Calculated properties

[r²SCAN on HSE06 geometries] 4H-SiC, substitutional Pd impurity at the Si site, 4H polytype, charge 0, spin 1, on the hexagonal site of Si, about Cs symmetry, nucleus: Pd with 4 C at 2.03 to 2.10 Å, part of the defect and with the most spin (remark: transition-metal guests' couplings missed their lab check; the ground state is unsure; the orbital term is left out, and may be large): dipolar ¹⁰⁵Pd hyperfine coupling constant T (A∥ = A_iso + 2T) = 12.7 MHz
[ωB97M-V//ωB97X-D3(BJ)] gas-phase protonolysis Si(CH₃)₃(N(CH₃)₂) + PH₃ → CH₃N(CH₃)Si(CH₃)₂PH₂ + CH₄: κ_Eck at 100 °C for the highest-lying TS = 2, κ_Eck at 200 °C for the highest-lying TS = 1.5, κ_Eck at 300 °C for the highest-lying TS = 1.3, κ_Eck at 400 °C for the highest-lying TS = 1.2
[HSE06] θ-Al2O3 (space group C2/m), N on O's site next to a vacancy of Al, charge -3, spin 1/2, on the Al site with 4 O at a mean 1.77 Å and the O site with 3 Al at a mean 1.83 Å, about Cs symmetry, nucleus: Al with 5 O at 1.87 to 2.06 Å and 1 N at 1.92 Å, 1.92 Å from the atom with the most spin, mean of 2 alike (remark: the isotropic part lacks core polarization): smallest-magnitude principal value of the ²⁷Al hyperfine tensor = -25.2 MHz, principal ²⁷Al hyperfine coupling of second-largest magnitude = -31.8 MHz, largest-magnitude principal value of the ²⁷Al hyperfine tensor = -32.2 MHz
[PBEsol on rescaled r²SCAN geometries] Rh (space group Fm3̄m, #225), (111) cleavage through a layer of substitutional Cr on Rh sites, 4.0 Cr atoms/nm² (1 per 4 primitive surface cells), charge-neutral supercell, cleaved between atomic layers 2.19 Å apart (remark: the same calculation in r2SCAN missed its lab check): relaxed ΔW_sep per Cr atom (bulk-to-surface E_seg, negative if embrittling) = 0.32 eV, relative change in relaxed work of separation with respect to the pure crystal = 4.2 %
[optB86b-vdW on r²SCAN geometries] Ni₃Si (space group Pm3̄m, #221), diffusion of interstitial Ta (remark: not checked against measurements; a lower, disordered structure isn't counted): barrier to long-range 3D migration = 1.95 eV, formation energy of the highest transition state for Ta migration, referenced to bulk Ta = 5.61 eV
[PBEsol on HSE06 geometries] HfO₂ (space group Pca2₁, #29), substitutional La impurity at the Hf site, charge +2, spin 3/2, about C1 symmetry, nucleus: O with 2 Hf at 2.01 to 2.12 Å, 1 O at 2.29 Å and 1 La at 2.48 Å, 2.29 Å from the atom with the most spin (remark: a lower, rearranged state exists; the ground state is unsure; the defect's images may have set the spin's place; the electron may be partly the host's own): Fermi contact hyperfine coupling a_iso of ¹⁷O = -9.47 MHz, ¹⁷O dipolar hyperfine coupling T (A∥ = a_iso + 2T) = -17.5 MHz, ¹⁷O nuclear quadrupole coupling e²Qq/h = -5.13 MHz, net spin within the atom's Voronoi cell = 0.347 electrons
[HSE06] PbZrO3 (space group Pbam), Cr on Zr's site (remark: less sure for a partly filled d or f shell; the host's gap is unsure; this method missed its lab check): trap level Et − Ev (-/2-) = 3.54 eV, trap depth Ec − Et (-/2-) = 0.38 eV
[r²SCAN] amorphous In-Ga mixed oxide with a molar In-to-Ga ratio of 1:2, hydroxyl's O at interstitial H (charge +1) (remark: such values missed their lab check; a learned potential made the glass; some sites aren't minima in HSE06; some sites include a lasting rearrangement of the glass): mean magnitude of the ¹⁷O quadrupolar coupling constant C_Q over 32 sites = 5.70 MHz, lower end of the range of ¹⁷O C_Q magnitudes across 32 sites = 2.96 MHz, highest absolute value of C_Q(¹⁷O) across 32 sites = 8.26 MHz, standard deviation (1σ) of the magnitude of the ¹⁷O quadrupolar coupling constant C_Q over 32 sites = 1.28 MHz, average absolute quadrupolar coupling constant C_Q of O-17, 7 sites bonded to 2 Ga = 6.46 MHz, 7-site mean of the magnitude of C_Q = eQV_zz/h for O-17 bound to 2 In and 1 Ga = 4.32 MHz